Calculated properties

Q: What does rev-vdW-DF2 give for the bond scission of adsorbed CH3CH2CH2 that gives CH3CH2CH* and H* on ruthenium (0001)?
A: The d(C–H) at the transition state for the bond being cleaved is 1.54 Å, the absolute value of the transition-state imaginary frequency, frozen slab is 752 1/cm, the net Bader charge on the adsorbate in the activated complex is -0.32 e and the zero-point energy correction to the forward activation energy is -0.10 eV.